Computed values

Compound & Symmetry & Functional & Ni–Ga nearest-neighbor distance [Å] & Ni–Cu nearest-neighbor distance [Å] \\
\hline
Ni2CuGa2 & P4/mbm, No. 127 & DFT (r2SCAN) & 2.35 & 2.63 \\